Q: What does r²SCAN+rVV10 give for AgInGa4Te8 (C2)?
A: The mean Bader charge on silver atoms is 0.11 e, the mean Bader charge on indium atoms is 0.81 e, the mean Bader charge on gallium atoms is 0.68 e and the mean Bader charge on tellurium atoms is -0.45 e.